First-principles data

With r2SCAN, we obtain for lattice diffusion of Mo in Mo (remark: this method missed its lab check) a diffusion activation energy Q, including any defect formation of 4.41 eV.
Calculations on Co diffusion in bulk bcc Nb with RPBE (remark: the same calculation in r2SCAN missed its lab check) yield a diffusion activation energy Q, including any defect formation of 2.07 eV.
With r2SCAN, we obtain for Cu self-diffusion along the coincidence interface of Cu(111) with Ti(0001) (matched at 4:3 surface cells, rotated by 30°, Ti strained by -0.6% and -0.6%) (remark: this method missed its lab check; an idealized interface; metastable, as the host can rebuild around the defect) an activation enthalpy of diffusion in the [-101] direction, including any defect formation enthalpy of 1.39 eV and an activation enthalpy of diffusion in the [1-21] direction, including any defect formation enthalpy of 1.39 eV.
With r2SCAN, we obtain for Σ5 (210)[001] STGB self-diffusion in fcc Ag (remark: this method missed its lab check; may depend on the cell's width) an activation enthalpy of diffusion in the [1-20] direction, including any defect formation enthalpy of 0.60 eV and a change in diffusion activation energy from bulk to boundary (direction of lowest activation energy) of -0.91 eV.
Calculations on N diffusion along the (10-11)[1-210] symmetric tilt grain boundary in hcp Ru with r2SCAN (remark: this method missed its lab check) yield an activation enthalpy of diffusion in the [1-210] direction, including any defect formation enthalpy of 0.89 eV, an activation enthalpy of diffusion in the [10-1-2] direction, including any defect formation enthalpy of 1.68 eV, a change in diffusion activation energy from bulk to boundary (direction of lowest activation energy) of -0.11 eV and a lowest grain-boundary diffusion activation energy relative to bulk, including the segregation energy of -0.80 eV.
Calculations on migration of C atoms along the symmetric Σ7 [-111] tilt grain boundary on the (321) plane in fcc Rh with PBEsol (remark: the same calculation in r2SCAN missed its lab check) yield an activation enthalpy of diffusion in the [-111] direction, including any defect formation enthalpy of 0.56 eV, an activation enthalpy of diffusion in the [1-45] direction, including any defect formation enthalpy of 0.94 eV, a change in diffusion activation energy from bulk to boundary (direction of lowest activation energy) of -1.26 eV and a lowest grain-boundary diffusion activation energy relative to bulk, including the segregation energy of -1.67 eV.
Calculations on Ru self-diffusion along the coincidence interface of Ru(0001) with Ti(0001) (16:13 coincidence cell, rotation angle 13.9°, Ti strained by 2.2% and 2.2%) with RPBE (remark: the same calculation in r2SCAN missed its lab check; an idealized interface; metastable, as the host can rebuild around the defect) yield an activation enthalpy of diffusion in the [2-1-10] direction, including any defect formation enthalpy of 0.94 eV, an activation enthalpy of diffusion in the [01-10] direction, including any defect formation enthalpy of 0.94 eV and a change in diffusion activation energy from bulk to boundary (direction of lowest activation energy) of -3.97 eV.
Calculations on volume diffusion of Ag in fcc Au with PBEsol (remark: the same calculation in r2SCAN missed its lab check) yield a diffusion activation energy Q, including any defect formation of 1.30 eV.
Calculations on W self-diffusion along the Σ19 (116)[1-10] symmetric tilt grain boundary in bcc W with r2SCAN (remark: this method missed its lab check) yield an activation enthalpy of diffusion in the [1-10] direction, including any defect formation enthalpy of 1.79 eV and an activation enthalpy of diffusion in the [33-1] direction, including any defect formation enthalpy of 2.60 eV.
Calculations on volume diffusion of Al in fcc Cu with RPBE (remark: the same calculation in r2SCAN missed its lab check) yield a diffusion activation energy Q, including any defect formation of 1.63 eV.
With r2SCAN, we obtain for Cu self-diffusion along the coincidence interface of Cu(001) with TiN(001) (13:9 lattice match, 33.7° rotation, strains of 1.5% and 1.5% in TiN) (remark: this method missed its lab check; an idealized interface) an activation enthalpy of diffusion in the [110] direction, including any defect formation enthalpy of 0.72 eV, an activation enthalpy of diffusion in the [-110] direction, including any defect formation enthalpy of 0.72 eV and a change in diffusion activation energy from bulk to boundary (direction of lowest activation energy) of -1.24 eV.
With r2SCAN, we obtain for Ru self-diffusion along the coincidence interface of Ru(0001) with TiN(001) (16:11 lattice match, 4.3° rotation, strains of 3.1% and -0.2% in TiN) (remark: this method missed its lab check; an idealized interface) an activation enthalpy of diffusion in the [2-1-10] direction, including any defect formation enthalpy of 2.48 eV, an activation enthalpy of diffusion in the [01-10] direction, including any defect formation enthalpy of 2.48 eV and a change in diffusion activation energy from bulk to boundary (direction of lowest activation energy) of -2.79 eV.